Computed values

Q: What does WC give for Pt₂Au₂Mg₃Ag [R3̄m] (remark: doubtful: it includes the strain energy of another functional's geometry)?
A: The ΔE_mix vs. R3̄m PtAuAg₂ and R3̄m PtAuMg₂ is -39.78 meV per atom.

Q: What does WC give for Pt4Au4MgAg7 [R3m] (remark: doubtful: it includes the strain energy of another functional's geometry)?
A: The ΔE_mix vs. R3̄m PtAuAg₂ and R3̄m PtAuMg₂ is -28.86 meV per atom.